amorphous InGaO_x (In/Ga = 1/5), O atom (neighbours Ga at 1.89 Å (which has 5 O), Ga at 1.91 Å (4 O), In at 2.20 Å (5 O); 2.2 Å from the defect) at an O vacancy holding one H (charge +1; as H on metal; the missing O was bonded to 3 Ga; nearest metals Ga at 1.9 Å, Ga at 2.1 Å, Ga at 2.4 Å, Ga at 3.4 Å and Ga at 3.6 Å) / LAK ΔSCF on r²SCAN geometries (remark: not checked against measurements; a learned potential made the glass; includes a lasting rearrangement of the glass; without the cell's charged background, about 0.2 eV higher per unit of positive charge) / ΔBE(O 1s) relative to the O mean in the defect-free film 0.21 eV
amorphous HfO₂/amorphous InGaZn₄O₇ heterostructure, O atom (bonded to 1 O at 1.44 Å, 1 In at 2.13 Å and 1 Hf at 2.34 Å; bonded to the added In; 1.3 Å into the amorphous HfO2 from the interface) at In on Hf's site (charge +1; 0.6 Å into the amorphous HfO2 from the interface) in a stack / PBEsol ΔSCF on HSE06 geometries (remark: atoms' shifts narrowly missed their lab check; one small model of the interface; includes a wider rearrangement of the stack) / O 1s core-level shift relative to the same atom in the defect-free structure 2.71 eV / O 1s core-level shift in the initial-state approximation, with respect to the same atom in the absence of the defect 2.72 eV / final-state component of the O 1s CLS vs. the same atom in the defect-free cell -0.01 eV
HfSiO₄ (space group I4₁/amd, #141), Ti-Al pair (Ti_Hf–Al_Si), charge -1, atom: O with 1 Al at 1.75 Å, 1 Ti at 1.89 Å and 1 Hf at 2.27 Å, 1.7 Å from the defect / HSE06 ΔSCF on r²SCAN geometries (remark: such values missed their lab check) / EB(O 1s) − EB(O 1s, perfect crystal) -1.10 eV
amorphous InZnO_x (In/Zn = 2/1), O atom (neighbours In at 2.06 Å (which has 5 O), In at 2.12 Å (5 O), In at 2.20 Å (6 O); 2.85 Å from the defect) at interstitial H (charge -1; as H on metal; nearest metals In at 2.0 Å, In at 2.1 Å, In at 2.8 Å, In at 3.0 Å and Zn at 3.0 Å) / LAK ΔSCF on r²SCAN geometries (remark: not checked against measurements; a learned potential made the glass; usually not the lowest form at this charge; includes a lasting rearrangement of the glass; without the cell's charged background, about 0.2 eV higher per unit of positive charge) / ΔBE(O 1s) relative to the O mean in the defect-free film -0.43 eV